## hydroxylated monoclinic HfO2(-111) surface (2.3 terminal OH/nm², 2.3 bridging OH/nm²), Hf atom (in C9H23HfN3; bonded to 3 N, and to 2 O of the surface) of the adsorbed product of the step O-Hf(NEtMe)3* + O → O-Hf(NEtMe)2(NMeCHMe)* + OH (earlier: Hf(NEtMe)4 binds at O-H and loses NEtMe as HNEtMe), coverage 0.76 per nm²
r2SCAN on r2SCAN+rVV10 geometries results
remark: the product may have lower forms
Bader charge of Hf (ground state): 2.39 e
Bader charge of Hf (with the core hole, counting its charge): 2.33 e
local spin moment of Hf (ground state): 0.14 μB
local spin moment of Hf (with the core hole): 0.54 μB
adsorbate's gain of Bader electrons with the core hole (which overstates the charge transfer): 0.34

## hydroxyl-covered m-ZrO2(-111) with terminal OH at 2.3/nm², bridging OH at 2.3/nm² and H2O at 2.3/nm², Hf atom (in C9H24HfN3; bonded to 3 N, and to 3 O of the surface) of the adsorbed product of the step O-H* + Hf(NEtMe)4 → O-Hf(NEtMe)3* + HNEtMe, coverage 0.75 per nm²
r2SCAN on r2SCAN+rVV10 geometries results
remark: the product may have lower forms
Bader charge of Hf (ground state): 2.53 e
Bader charge of Hf (with the core hole, counting its charge): 2.56 e
adsorbate's gain of Bader electrons with the core hole (which overstates the charge transfer): 0.34

## Ta4N5 (I4/m), hafnium interstitial migration
DFT (r2SCAN) results
Bader charge of Hf (at the transition state): 2.21 e
magnetic moment of Hf (at the transition state): 0 μB
relaxation volume (at the transition state): 20.0 Å³
shortest Hf-N distance (at the transition state): 2.09 Å

## hexagonal La2O3 (P-3m1), Hf on La's site next to a vacancy of O, charge +3, on the O site with 4 La at 2.37 to 2.45 Å, atom: Hf with 6 O at 2.12 to 2.16 Å, part of the defect
DFT (r2SCAN) results
Bader charge of Hf (ground state): 2.59 e

## bixbyite In2O3 (Ia-3), hafnium on the indium site neighboring aluminum on the indium site (Hf(In)–Al(In)), charge +1, on the In site with 6 O at 2.18 Å and the In site with 6 O at 2.13 to 2.23 Å, atom: Hf with 6 O at 2.05 to 2.18 Å, part of the defect
DFT (r2SCAN) results
Bader charge of Hf (ground state): 2.62 e